DFT results

DFT-PBEsol run on RhAl (space group No. 221), random substitution of aluminum by titanium, concentration 24% on the aluminum sublattice, 11.8 per 100 sites overall finished: shortest distance from Ti to the nearest Ti = 3.01 Å, shortest distance from Ti to the nearest Al = 2.94 Å, shortest distance from Ti to the nearest Rh = 2.55 Å, shortest distance from Al to the nearest Al = 2.96 Å, shortest distance from Al to the nearest Rh = 2.57 Å, shortest distance from Rh to the nearest Rh = 2.94 Å